Calculated properties

At the DFT (PBEsol) level, tetragonal LaAu2Cu2 (space group I4/mmm, #139) shows a density of states within about 0.2 eV of the Fermi level of 0.428 states/eV per atom, a shear modulus (Hill average) of 11.58 GPa, a Young's modulus (Hill average) of 33.54 GPa, an elastic constant C11 of 119.9 GPa, an elastic constant C12 of 89.19 GPa and an elastic constant C13 of 105.4 GPa.

According to SCAN+rVV10, cubic HfFeCo4 (space group F-43m, #216) has a net magnetic moment of 1.4 μB per atom.

According to hybrid DFT (HSE06), rhombohedral Sc6MgZnN2 (space group R32, #155) (remark: doubtful: it includes the strain energy of another functional's geometry) has a formation energy of -1.0 eV per atom.

According to hybrid DFT (HSE06), hexagonal Hf4AlC2Te (space group P-6m2, #187) (remark: doubtful: it includes the strain energy of another functional's geometry) has a formation energy of -0.9 eV per atom.

At the DFT (PBEsol) level, BaCa3O4 (space group Cmmm) shows a volume of 15 Å³ per atom.

According to PET-OMat-S (machine-learned potential), CrFe5Al2 (space group I4/mmm) (+2.4% uniaxial strain along [001]) has an energy relative to the unstrained cell of 2.854 meV/atom and a uniaxial stress, positive in tension of 2.978 GPa.

According to rev-vdW-DF2, SiSe2 (space group Ibam) (at 6 GPa) has an onset of strong absorption (10 per μm) of 2.557 eV, a reflectance at 589 nm of 31.15 %, a refractive index at 589 nm of 3.518, an extinction coefficient at 589 nm of 0.159, a refractive index at 193 nm of 1.958 and an extinction coefficient at 193 nm of 2.615.

According to DFT (r2SCAN), Pd3Pt2Ni3 (space group R3m) (no spin) has a calculated band gap of 0.0 eV.

At the DFT (PBEsol) level, Sr2Ca2Sb2Te (space group I4/mmm) shows a formation energy of -0.9 eV per atom.

At the rev-vdW-DF2 level, monoclinic SnGe3Se3Te (space group Pm, #6) shows a hole mass (harmonic mean over directions) of 0.344 m_e, a shear modulus (Hill average) of 18.68 GPa, a Young's modulus (Hill average) of 45.87 GPa and a Poisson's ratio (Hill average) of 0.228.

At the DFT (PBEsol) level, cubic TaFe3 (space group Fm-3m, #225) shows a bulk modulus of 240 GPa.

At the DFT (PBEsol) level, hexagonal SrNiPdGe (space group P-6m2, #187) shows a density of states within about 0.2 eV of the Fermi level of 0.564 states/eV per atom.

At the DFT (r2SCAN) level, Mo6Co7 (space group R-3m) (+1.6% uniaxial strain along [0001]) shows a mean transverse strain of -0.432 %.

According to hybrid DFT (HSE06), orthorhombic TiAu4 (space group Pnma, #62) (+1.5% biaxial strain in the (001) plane, other dimensions held) has a calculated band gap of 0.0 eV.

According to DFT (PBEsol), ZrTaTi6 (space group Amm2) has a volume of 17 Å³ per atom.

According to DFT (r2SCAN), tetragonal KLaZr2O6 (space group P4/mmm, #123) has a volume of 14 Å³ per atom.

At the optPBE-vdW level, rhombohedral Zr4Ir2Co (space group R-3m, #166) (at 4 GPa) shows a density of states within about 0.2 eV of the Fermi level of 0.727 states/eV per atom, a spin polarisation near the Fermi level of 21.59 % and a largest spin moment on one atom of 0.932 μB.

According to DFT (r2SCAN), ZrCr6Ge6 (space group P6/mmm) (-0.75% uniaxial strain along [0001]) has a density of states within about 0.4 eV of the Fermi level of 0.738 states/eV per atom, an energy relative to the unstrained cell of 0.975 meV/atom and a uniaxial stress, positive in tension of -2.988 GPa.

As measured, GeO2 (amorphous) has a Poisson's ratio of 0.192, a longitudinal speed of sound of 3.61 km/s (290 K) and a Debye temperature of 309 K (low-temperature limit). As measured, GeO2 (rutile, P42/mnm) has a transverse speed of sound of 4.85 km/s (polycrystal). At the GAM level, beta-cristobalite-type germania (space group I-42d, #122) shows an elastic constant C33 of 56.94 GPa, an elastic constant C44 of 23.12 GPa, a Poisson's ratio (Hill average) of 0.229, a longitudinal speed of sound in a polycrystal of 4.101 km/s, a transverse speed of sound in a polycrystal of 2.430 km/s and an elastic Debye temperature of 313.6 K.

According to DFT (PBEsol), tetragonal ZnMnGe (space group P4/nmm, #129) (on the lattice of MgMnGe) has a mean distance to the nearest neighbour of 2.617 Å and a mean distance from the Zn site to its 9 nearest neighbours of 2.734 Å.

According to DFT (PBEsol), orthorhombic Y2AlInN4 (space group Cmmm, #65) has a mean electron effective mass of 0.09 electron masses.

According to mBEEF, tetragonal TiRu4Al3 (space group P4/mmm, #123) (remark: doubtful: it includes the strain energy of another functional's geometry) has a formation energy of -0.9 eV per atom.

At the SCAN level, tetragonal NaCuHgSiS4 (space group I-4, #82) (remark: doubtful: it includes the strain energy of another functional's geometry) shows a formation energy of -0.7 eV per atom.

At the HSE12s level, rhombohedral Pt2Cu3 (space group R-3m, #166) shows a density of states within about 0.2 eV of the Fermi level of 0.320 states/eV per atom.